- one Ti atom adsorbed on the W(110) slab with an applied equibiaxial tensile strain of 1.5%: transition-state theory on r²SCAN+rVV10 (remark: not checked against measurements) rate per path of hopping in the easiest direction (25 °C) 7100 s⁻¹, rate per path of hopping in the easiest direction (100 °C) 390000 s⁻¹, rate per path of hopping in the easiest direction (250 °C) 3.7e+07 s⁻¹, rate per path of hopping in the easiest direction (400 °C) 4.6e+08 s⁻¹
- Cl monomer on Zr(0001): transition-state theory on r²SCAN+rVV10 with PBEsol's prefactor (remark: this method missed its lab check on barriers; the slab's magnetism may be an artefact) rate per path of hopping in the easiest direction (25 °C) 1.4e+08 s⁻¹, rate per path of hopping in the easiest direction (100 °C) 1e+09 s⁻¹, rate per path of hopping in the easiest direction (250 °C) 1e+10 s⁻¹, rate per path of hopping in the easiest direction (400 °C) 3.5e+10 s⁻¹
- In monomer on Hf(0001): transition-state theory on r²SCAN+rVV10 with PBEsol's prefactor (remark: this method missed its lab check on barriers; the slab's magnetism may be an artefact) rate per path of hopping in the easiest direction (25 °C) 1.8e+09 s⁻¹, rate per path of hopping in the easiest direction (100 °C) 7.3e+09 s⁻¹, rate per path of hopping in the easiest direction (250 °C) 3.6e+10 s⁻¹, rate per path of hopping in the easiest direction (400 °C) 8.8e+10 s⁻¹
- single Ti self-adatom on Ti(0001) under 3% biaxial compression: transition-state theory on PBEsol (remark: not checked against measurements; the search for paths was incomplete; the clean slab's structure differs between functionals; the prefactor is assumed, and may be tenfold off; only a scale, as the barrier is under 3 kT) rate per path of hopping in the easiest direction (25 °C) 3.7e+12 s⁻¹, rate per path of hopping in the easiest direction (100 °C) 5.2e+12 s⁻¹, rate per path of hopping in the easiest direction (250 °C) 8.2e+12 s⁻¹, rate per path of hopping in the easiest direction (400 °C) 1.1e+13 s⁻¹
- one Pt atom adsorbed on the Ru(0001) slab with an applied equibiaxial tensile strain of 3%: transition-state theory on RPBE (remark: not checked against measurements; the prefactor is assumed, and may be tenfold off) rate per path of hopping in the easiest direction (25 °C) 1.8e+06 s⁻¹, rate per path of hopping in the easiest direction (100 °C) 4.6e+07 s⁻¹, rate per path of hopping in the easiest direction (250 °C) 2e+09 s⁻¹, rate per path of hopping in the easiest direction (400 °C) 1.8e+10 s⁻¹
- a single Al adatom on Ag(111) under 1.5% of biaxial tension: transition-state theory on PBEsol with r²SCAN+rVV10's prefactor (remark: not checked against measurements; only a scale, as the barrier is under 3 kT) rate per path of hopping in the easiest direction (25 °C) 2.2e+11 s⁻¹, rate per path of hopping in the easiest direction (100 °C) 3.6e+11 s⁻¹, rate per path of hopping in the easiest direction (250 °C) 6.5e+11 s⁻¹, rate per path of hopping in the easiest direction (400 °C) 8.9e+11 s⁻¹
- single Zn adatom on θ-TaN(0001), with a full layer of NH in the places of the next N: transition-state theory on RPBE (remark: the same calculation in r2SCAN+rVV10 missed its lab check on barriers; the program warned about an electronic state; an idealized termination; the prefactor is assumed, and may be tenfold off; only a scale, as the barrier is under 3 kT) rate per path of hopping in the easiest direction (25 °C) 6.2e+12 s⁻¹, rate per path of hopping in the easiest direction (100 °C) 7.8e+12 s⁻¹, rate per path of hopping in the easiest direction (250 °C) 1.1e+13 s⁻¹, rate per path of hopping in the easiest direction (400 °C) 1.4e+13 s⁻¹
- Rh monomer on Ni(111): transition-state theory on r²SCAN+rVV10 with RPBE's prefactor (remark: this method missed its lab check on barriers; only a scale, as the barrier is under 3 kT) rate per path of hopping in the easiest direction (25 °C) 2.2e+11 s⁻¹, rate per path of hopping in the easiest direction (100 °C) 3.4e+11 s⁻¹
- a single Ga adatom on monolayer WSe2: transition-state theory on HSE06//r²SCAN+rVV10 with r²SCAN+rVV10's prefactor (remark: the same calculation in r2SCAN+rVV10 missed its lab check on barriers) rate per path of hopping in the easiest direction (25 °C) 4.6e+10 s⁻¹
- one Au adatom on the Ta(110) surface biaxially compressed by 3%: transition-state theory on PBEsol with r²SCAN+rVV10's prefactor (remark: not checked against measurements) rate per path of hopping in the easiest direction (25 °C) 120000 s⁻¹, rate per path of hopping in the easiest direction (100 °C) 2.8e+06 s⁻¹, rate per path of hopping in the easiest direction (250 °C) 1.1e+08 s⁻¹, rate per path of hopping in the easiest direction (400 °C) 8e+08 s⁻¹
- a single Pt adatom on Al(111) under 1.5% of biaxial tension: transition-state theory on RPBE (remark: not checked against measurements; the adatom is metastable, as it's lower once it enters or rearranges the surface; the prefactor is assumed, and may be tenfold off) rate per path of hopping in the easiest direction (25 °C) 2.2e+11 s⁻¹
- Pd monomer on Pt(111): transition-state theory on r²SCAN+rVV10 (remark: this method missed its lab check on barriers; the program warned about an electronic state) rate per path of hopping in the easiest direction (25 °C) 1.2e+08 s⁻¹, rate per path of hopping in the easiest direction (100 °C) 8.7e+08 s⁻¹, rate per path of hopping in the easiest direction (250 °C) 8.4e+09 s⁻¹, rate per path of hopping in the easiest direction (400 °C) 3e+10 s⁻¹
- isolated Au adatom on an h-BN monolayer: transition-state theory on HSE06//r²SCAN+rVV10 (remark: the same calculation in r2SCAN+rVV10 missed its lab check on barriers; the prefactor is assumed, and may be tenfold off; only a scale, as the barrier is under 3 kT) rate per path of hopping in the easiest direction (25 °C) 3.3e+12 s⁻¹, rate per path of hopping in the easiest direction (100 °C) 4.7e+12 s⁻¹, rate per path of hopping in the easiest direction (250 °C) 7.6e+12 s⁻¹, rate per path of hopping in the easiest direction (400 °C) 1.1e+13 s⁻¹
- a single Pd adatom on TiN(111), with a full layer of O in the places of the next N: transition-state theory on RPBE with r²SCAN+rVV10's prefactor (remark: the same calculation in r2SCAN+rVV10 missed its lab check on barriers; an idealized termination) rate per path of hopping in the easiest direction (25 °C) 1.4e+10 s⁻¹, rate per path of hopping in the easiest direction (100 °C) 3.3e+10 s⁻¹
- Sn monomer on Ir(100): transition-state theory on PBEsol with r²SCAN+rVV10's prefactor (remark: the same calculation in r2SCAN+rVV10 missed its lab check on barriers) rate per path of hopping in the easiest direction (25 °C) 0.77 s⁻¹, rate per path of hopping in the easiest direction (100 °C) 250 s⁻¹, rate per path of hopping in the easiest direction (250 °C) 190000 s⁻¹, rate per path of hopping in the easiest direction (400 °C) 7.3e+06 s⁻¹
- one Ti atom adsorbed on the Au(111) slab with an applied equibiaxial tensile strain of 3%: transition-state theory on r²SCAN+rVV10 (remark: not checked against measurements; the adatom is metastable, as it's lower once it enters or rearranges the surface; functionals disagree on its spin; only a scale, as the barrier is under 3 kT) rate per path of hopping in the easiest direction (250 °C) 2.6e+11 s⁻¹, rate per path of hopping in the easiest direction (400 °C) 4.8e+11 s⁻¹
- isolated Co atom on Cu(111) precovered with 1/4 monolayer of C: transition-state theory on r²SCAN+rVV10 (remark: not checked against measurements; the adatom is metastable, as it's lower once it enters or rearranges the surface; functionals disagree on its spin; the added element's arrangement is assumed) rate per path of hopping in the easiest direction (25 °C) 9.3e-18 s⁻¹, rate per path of hopping in the easiest direction (100 °C) 9.5e-12 s⁻¹, rate per path of hopping in the easiest direction (250 °C) 6.8e-05 s⁻¹, rate per path of hopping in the easiest direction (400 °C) 0.43 s⁻¹
- one adsorbed Ni atom on an V(110) substrate: transition-state theory on RPBE with PBEsol's prefactor (remark: the same calculation in r2SCAN+rVV10 missed its lab check on barriers; the slab's magnetism may be an artefact) rate per path of hopping in the easiest direction (25 °C) 9.6e+06 s⁻¹, rate per path of hopping in the easiest direction (100 °C) 1.1e+08 s⁻¹, rate per path of hopping in the easiest direction (250 °C) 1.9e+09 s⁻¹, rate per path of hopping in the easiest direction (400 °C) 9.1e+09 s⁻¹
- a single V adatom on monolayer 1T-HfS2: transition-state theory on rev-vdW-DF2 with r²SCAN+rVV10's prefactor (remark: the same calculation in r2SCAN+rVV10 missed its lab check on barriers) rate per path of hopping in the easiest direction (25 °C) 8.5e-05 s⁻¹, rate per path of hopping in the easiest direction (100 °C) 0.21 s⁻¹, rate per path of hopping in the easiest direction (250 °C) 1600 s⁻¹, rate per path of hopping in the easiest direction (400 °C) 220000 s⁻¹
- adsorbed Ga monomer on clean NiSi(010) (Miller indices referred to the Pnma cell with shortest edge b): transition-state theory on RPBE with r²SCAN+rVV10's prefactor (remark: the same calculation in r2SCAN+rVV10 missed its lab check on barriers; probably depends on the cell's size; the thin slab distorts; the surface is metastable, as it has a lower form) rate per path of hopping in the easiest direction (25 °C) 10000 s⁻¹, rate per path of hopping in the easiest direction (100 °C) 510000 s⁻¹, rate per path of hopping in the easiest direction (250 °C) 4.3e+07 s⁻¹, rate per path of hopping in the easiest direction (400 °C) 5.1e+08 s⁻¹
- C monomer on Fe(100): transition-state theory on r²SCAN+rVV10 (remark: this method missed its lab check on barriers; the prefactor is assumed, and may be tenfold off) rate per path of hopping in the easiest direction (25 °C) 2.1e-10 s⁻¹, rate per path of hopping in the easiest direction (100 °C) 8.7e-06 s⁻¹, rate per path of hopping in the easiest direction (250 °C) 1.7 s⁻¹, rate per path of hopping in the easiest direction (400 °C) 1600 s⁻¹
- one Ge adatom on a diamond(111) surface whose top C atoms each carry one H: transition-state theory on HSE06//r²SCAN+rVV10 with r²SCAN+rVV10's prefactor (remark: the same calculation in r2SCAN+rVV10 missed its lab check on barriers; only a scale, as the barrier is under 3 kT) rate per path of hopping in the easiest direction (25 °C) 2.5e+11 s⁻¹, rate per path of hopping in the easiest direction (100 °C) 3.4e+11 s⁻¹, rate per path of hopping in the easiest direction (250 °C) 4.9e+11 s⁻¹, rate per path of hopping in the easiest direction (400 °C) 6e+11 s⁻¹
- F monomer on Zn(0001): transition-state theory on r²SCAN+rVV10 (remark: this method missed its lab check on barriers; only a scale, as the barrier is under 3 kT) rate per path of hopping in the easiest direction (25 °C) 2.8e+11 s⁻¹, rate per path of hopping in the easiest direction (100 °C) 4.7e+11 s⁻¹, rate per path of hopping in the easiest direction (250 °C) 8.6e+11 s⁻¹, rate per path of hopping in the easiest direction (400 °C) 1.2e+12 s⁻¹